First-principles data

Task: estimate the HSE06 result for a-In-Ga-Zn-O (In:Ga:Zn = 1:3:6) containing an H_i defect (remark: a learned potential made the glass; not checked against measurements; the RPA puts such levels lower in energy).
Answer: σ[ε(+1/-1)] over sites (q = -1: hydride only) 0.19 eV

Task: estimate the DD-PBE0 result for a-In-Ga-Zn-O (In:Ga:Zn = 3:2:1) containing an O_i defect (remark: a learned potential made the glass; not checked against measurements, and a related check on crystals missed).
Answer: std. dev. of the charge-state transition level ε(0/-2) over sites 0.16 eV and intersite standard deviation of the height of the (0/-2) level above the top of the valence band 0.18 eV